1. Si_2O≡Si• center near the interface in model 2 of HfO2/SiO2 on Si(001), 0.5 Å into the Si from interface 1, the upper (001) face of Si against SiO2, total charge 0, reaction: Si• + HF → Si-F + H: RPBE (remark: one path at one site in one model; the released atom ends up bonded, not free; the reactants have a lower arrangement; not checked against measurements) forward barrier 0.93 eV, reaction energy (final less initial state) -1.73 eV
2. an O dangling bond (backed by two Hf) near the interface of amorphous HfO2 on monolayer WS2, 1.2 Å into the amorphous HfO2 from interface 1, total charge 0, reaction: O-H + H′2 → O-H′ + HH′: HSE06+D3(BJ) (remark: one path at one site in one model; not checked against measurements) forward barrier 1.29 eV, reverse barrier 1.29 eV, reaction energy (final less initial state) 0.00 eV
3. regular Si–O bond near the m-HfO2(001)/a-SiO2 interface, 0.6 Å into the amorphous SiO2 from interface 1, total charge 0, reaction: Si-O + a free H atom → Si• + H-O: HSE06 hybrid DFT (remark: one path at one site in one model; the bonds that change differ from those named; the path may cross electronic states; not checked against measurements) forward barrier 0.58 eV, reverse barrier 0.53 eV
4. near-interface Ge dangling bond (back bonds: 2 Ge, 1 O) in GeO2 on Ge(001), 0.9 Å into the Ge from interface 1, total charge 0, reaction: Ge• + NH3 → Ge-NH2 + H: LC-ωPBE (remark: one path at one site in one model; the dangling bond's spin starts on another atom; the bonds that change differ from those named; the released atom ends up bonded, not free; not checked against measurements) forward barrier 1.84 eV, reverse barrier 0.63 eV, reaction energy (final less initial state) 1.22 eV
5. a Ga dangling bond (backed by three As) near the interface of Al2O3 on In0.5Ga0.5As(110), 1.2 Å into the In0.5Ga0.5As from interface 1, the upper (110) face of In0.5Ga0.5As against Al2O3, total charge 0, reaction: Ga-H + H′2 → Ga-H′ + HH′: r2SCAN meta-GGA (remark: one path at one site in one model; not checked against measurements) forward barrier 0.70 eV, reverse barrier 1.18 eV, reaction energy (final less initial state) -0.48 eV
6. near-interface Si dangling bond (back bonds: 2 Si, 1 O) in SiO2 on Si(001), 1.2 Å into the Si from interface 1, total charge 0, reaction: Si-H + NH3 → Si-NH2 + H2: HISS (remark: one path at one site in one model; not checked against measurements) forward barrier 0.93 eV, reverse barrier 1.05 eV, reaction energy (final less initial state) -0.12 eV